According to ωB97X-V, the transition state of the gas-phase ligand exchange MoOCl4 + Al(N(CH3)2)3 → MoO(N(CH3)2)Cl3 + Al(N(CH3)2)2Cl (singlet path) has a magnitude of ν_imag of 37 1/cm and a net Hirshfeld charge on the first reactant moiety of 0.02 e.